Calculated properties

Ta(NH2)I4* dissociation to Ta(NH)I4* + H* over ε-TaN(10-11) with N termination by optB88-vdW//rev-vdW-DF2 (remark: this method puts whole depositions too far uphill) → reaction energy E_rxn, non-interacting separate adsorbates -1.03 eV
CCC* -> C2* + C* at the Si-terminated tetragonal WSi2 (112) surface by optB88-vdW//rev-vdW-DF2 (remark: not checked against measurements; the surface itself rearranges) → reaction energy E_rxn, non-interacting separate adsorbates 0.91 eV
amorphous Si3N4 with 4.3 NH2 and 4.3 NH per nm², reaction Mo(CO)6 → Mo(CO)5* + CO at a full inhibitor layer of butanoic acid (bound by nPrCOOH + NH2* → C4H7O2* + NH3; 4.3 per nm²), less one molecule per cell,, 1.16 nm² cell by rev-vdW-DF2//r²SCAN+rVV10 (remark: not checked against measurements; its edge-sharing tetrahedra may be unusually reactive; one patch of a glass that a learned potential made; the slab has a lower form) → ΔE, separated reactants → adsorbed products 1.15 eV
bare Mo(110) surface, reaction MoO2Cl2 → MoO2Cl* + Cl* at a full inhibitor layer of ethanol (bound by EtOH → C2H5O* + ½ H2; 5.9 per nm²), A = 1.54 nm² per cell by optB88-vdW//r²SCAN+rVV10 (remark: not checked against measurements; the inhibitors move aside, over an unknown barrier) → ΔE, separated reactants → adsorbed products -2.57 eV